When a regular silicon-silicon bond with extra sulfur close to the interface between SiO₂ and Si(001) (model 2) (1.9 Å into the Si from interface 1) is calculated with HISS (remark: one site in one model; one charge is only metastable; the passivant doesn't stay bonded at the defect; the defect moves or rebonds away from this site; the same calculation in HSE06 missed its lab check), the thermodynamic transition level ε(+2/0) relative to the Si valence band maximum is -0.24 eV and the thermodynamic transition level ε(+1/0) relative to the Si valence band maximum is -0.49 eV.

When near-interface O interstitial in Si₄O₅N₂/Si(001) (5.0 Å into the amorphous Si4O5N2 from interface 2, bonded to 1 N + 1 Si at charge 0, bonded to 2 Si at charge -2) is calculated with TASK (remark: one site in one model; a metastable level in HSE06; not converged with the cell's size; its depth differs with its charge; the same calculation in HSE06 missed its lab check), the thermodynamic transition level ε(0/-1) relative to the Si valence band maximum is 0.13 eV and the thermodynamic transition level ε(-1/-2) relative to the Si valence band maximum is 0.12 eV.

We ran TASK on silicon dangling bond with two Si neighbors and one O neighbor, near the interface of a HfO₂/SiO₂ bilayer on Si(001) (0.5 Å into the Si from interface 4, the lower (001) face of Si against SiO2) (remark: one site in one model; the same calculation in HSE06 failed its lab check) and found that its thermodynamic transition level ε(0/-1) relative to the Si valence band maximum is 0.81 eV.

We ran r2SCAN on near-interface H interstitial in Si₃N₄/Si(001) (0.2 Å into the Si from interface 2, bonded to 1 N at charge +1, bonded to 1 Si at charge -1) (remark: one site in one model; one charge is only metastable; includes a wider rearrangement of the stack; its depth differs with its charge; the same calculation in HSE06 missed its lab check) and found that its thermodynamic transition level ε(+1/-1) relative to the Si valence band maximum is 1.33 eV.

When an O vacancy with added F near the Al₂O₃/Si(001) interface (0.2 Å into the amorphous Al2O3 from interface 1, the upper (001) face of Si against Al2O3) is calculated with HISS (remark: one site in one model; a metastable level in HSE06; the same calculation in HSE06 missed its lab check), the thermodynamic transition level ε(+1/0) relative to the Si valence band maximum is 1.22 eV and the thermodynamic transition level ε(0/-1) relative to the Si valence band maximum is 0.72 eV.